Computed values

DFT (r2SCAN) run on Cu [Fm-3m], Mg-B pair (Mg on Cu's site and interstitial B), 108-site supercell (remark: not checked against measurements; the lone B has another site of nearly the same energy; only an order of magnitude, with no vibrational entropy) finished: common logarithm of the equilibrium pair formation constant at 100 °C (pairs over the product of unbound solutes, each normalised per host atom, at infinite dilution) = 3.5, common logarithm of the equilibrium pair formation constant at 400 °C (pairs over the product of unbound solutes, each normalised per host atom, at infinite dilution) = 2.4